Calculated properties

NiCo4Fe2, slab cut parallel to the (100) plane, with a thickness of about 10 Å, orientation given in the ordered crystal's own axes by r2SCAN → work function 4.60 eV
In6Te3Se2S [Cm] by PET-OMat-S+D3(BJ) (machine-learned potential) → lowest optical phonon at the zone centre (negative if imaginary) 28.52 cm⁻¹
Si2CGe [P3m1], (11-20) facet, film 8.5 angstroms in thickness by r2SCAN → electron affinity 4.42 eV
WSiC2 [P63mc] by PBE → lowest optical phonon at the zone centre (negative if imaginary) 51.48 cm⁻¹
CuAl2-type CrSb2, (101) facet, film 4.3 angstroms in thickness by PBE → mean distance to the nearest neighbour 2.916 Å, distance between the film's outermost nuclei 2.854 Å, shortest distance between two atoms 2.849 Å
Li3Ga2 [R-3m], (0001) surface, 4.6 Å film by MS2 (remark: doubtful: it includes the strain energy of another functional's geometry) → surface energy 0.79 J/m²
CdTe by HSE06@PBE → calculated band gap 1.47 eV [expt.: band gap 1.5 eV (bulk)]
Rh, slab cut parallel to the (311) plane, approximately 11 Å thick, with Co on the outermost Rh sites by RPBE → net moment 0.50 μB per atom
Hf4CN3 [Pm-3m], H substituting for N, 1 in 12 by PBE → density of states within about 0.4 eV of the Fermi level 0.293 states/eV per atom
Hf3S5Se [Cm], 2D sheet, 1 layer thick by PBE+D3(BJ) (remark: doubtful) → mean electron mass 0.40 electron masses
WGe2SiO8 [Immm], neutral O vacancy (next to 2 Ge and 1 W), 24-atom cell by PBE → mean outward shift of the defect site's first shell of neighbours -0.127 Å, largest shift of a host atom 0.701 Å
W2Ti [Fmmm], (001) facet, film 13.3 angstroms in thickness by PBEsol → work function 5.12 eV
Rh3W [P63/mmc], (0001) facet, film 8.7 angstroms in thickness by BLYP → work function 4.92 eV
CsCl-type LiAg [Pm-3m], (110) surface, 11.2 Å film by r2SCAN → work function 3.52 eV
SnMgSTe [R3m], (11-20) facet, film 14.2 angstroms in thickness by LDA → electron affinity 3.82 eV
TaHfS2Te2, 2D sheet by PBE → work function 4.58 eV